DFT results

harmonic transition-state theory on RPBE//rev-vdW-DF2 predicts that the reaction Ru(PhEt)(chd)* → Ru(cyclo[CH2CHCHCHCHCH])(PhEt)* + H* on Ru(0001) precovered with 7.5 NH per nm² (1.59 nm² cell, PhEt: ethylbenzene, chd: 1,3-cyclohexadiene) (remark: may be too fast, as any rise to the separated fragments isn't counted; the reactant is unbound in this method, so this means little) has a log₁₀ of the forward rate constant kf (s⁻¹) at 200 °C of -0.6, a log₁₀ of the forward rate constant kf (s⁻¹) at 300 °C of 1.7 and a log₁₀ of the forward rate constant kf (s⁻¹) at 400 °C of 3.4.